Calculated properties

[r2SCAN meta-GGA] NbAu8Al2 (C2/m, monoclinic): Bader volume averaged over Nb sites = 14.6 Å3, Bader volume averaged over Au sites = 19.9 Å3, Bader volume averaged over Al sites = 7.3 Å3
[r2SCAN meta-GGA] Cr2Ir3Zn (P4/mmm): ΔH_f = -0.25 eV/atom